Compound	Space group	Functional	Volume [Å³ per atom]
ordered In₀.₅Ga₀.₂₅Al₀.₂₅N	I-4	GFN1-xTB (tight binding)	14.7